Calculated properties

formula, case, method, remark, result
a shorted capacitor of polar (Pca21) Hf0.5Zr0.5O2 (001) between W(110) electrodes, "8 cation planes thick, ordered alloy, bcc W strained to fit the film, abrupt single-domain model, polarization counted from cubic fluorite, with 1 O removed for each outermost cation at its top interface, at the bottom electrode", PBEsol on r2SCAN+rVV10 geometries, the same calculation in r2SCAN+rVV10 missed its lab check; includes any change in the interface's bonding, switching-induced shift of the electron injection barrier (P away from minus toward the electrode) -0.49 eV
metal-ferroelectric-metal stack of (001)-oriented P4mm PbTiO3 and Pt(001) electrodes at zero bias, "17 cation planes thick, ending in PbO, fcc Pt strained to fit the film, abrupt single-domain model, with La in place of all the outermost cations at its top interface, at the bottom electrode", r2SCAN+rVV10, "this method missed its lab check; carriers spilled into the film in r2SCAN+rVV10, so barriers and fields reflect a pinned band edge, not the interface; a band edge is near the Fermi level in r2SCAN+rVV10, so carriers may spill into the film; includes any change in the interface's bonding", "switching-induced shift of the electron injection barrier (P away from minus toward the electrode) 0.15 eV; change in electron barrier height on polarisation reversal (away from the electrode minus towards it, rescaled to a thick film) 0.20 eV; effective screening length λ_eff 0.010 Å"
(001)-oriented SrRuO3/P4mm-BaTiO3/SrRuO3 heterostructure with SrO-terminated electrodes under short-circuit boundary conditions, "ferroelectric thickness 17 cation layers, TiO2 terminal planes, -2.2% strain along both in-plane axes, cubic perovskite SrRuO3 contacts strained to match the film, ideally abrupt interfaces, one domain", r2SCAN+rVV10, "this method missed its lab check; sensitive to spin; a band edge is near the Fermi level in r2SCAN+rVV10, so carriers may spill into the film; includes any change in the interface's bonding", "switching-induced shift of the electron injection barrier (P away from minus toward the electrode) 1.28 eV; change in electron barrier height on polarisation reversal (away from the electrode minus towards it, rescaled to a thick film) 1.72 eV; effective screening length λ_eff 0.164 Å"